First-principles data

HISS gives the SiO$_2$/4H-SiC(1$\bar{1}$00) interface with one nearby C atom replaced by Si (4H-SiC region, 1.0 Å from interface no. 2, 4 Si in the site's first coordination shell) (remark: one site in one model; the same calculation in HSE06 missed its lab check) a (+1/0) charge transition level above the VBM of 4H-SiC of 0.61 eV.